DFT results

Crystal, Space group, Case, Method, Remark, Result
hexagonal CaCdIn10, "P6/mmm, No. 191", -, DFT (PBE), -, average DOS within approximately ±0.4 eV of the Fermi level 0.513 states/eV per atom
monoclinic Sn5Si6, "C2/c, No. 15", at 8 gigapascals, DFT (PBE), -, average DOS within approximately ±0.4 eV of the Fermi level 0.436 states/eV per atom
tetragonal Ba2LaCu2VO8, "P4/mmm, No. 123", -, DFT (PBE), doubtful, average DOS within approximately ±0.4 eV of the Fermi level 0.190 states/eV per atom
Nb4C3Al MAX phase, -, -, DFT (PBE), -, average DOS within approximately ±0.4 eV of the Fermi level 0.282 states/eV per atom
monoclinic ordered ReS1.25Te0.75, "Pm, No. 6", -, r2SCAN+rVV10, -, average DOS within approximately ±0.4 eV of the Fermi level 0.292 states/eV per atom
monoclinic Nb2WMoS8, "Cm, No. 8", (100)-plane biaxial strain: -2.4%, GFN1-xTB (tight binding), -, average DOS within approximately ±0.4 eV of the Fermi level 0.629 states/eV per atom
orthorhombic ordered Zr0.25Ti1.75N, "Amm2, No. 38", -1% [001] uniaxial strain, DFT (r2SCAN), -, average DOS within approximately ±0.4 eV of the Fermi level 0.471 states/eV per atom; E(ε) − E(0) 1.461 meV atom⁻¹; σ_uniaxial (tensile > 0) -3.796 GPa
hexagonal Mo2CoNiP2, "P-62m, No. 189", -, DFT (r2SCAN), -, average DOS within approximately ±0.4 eV of the Fermi level 0.565 states/eV per atom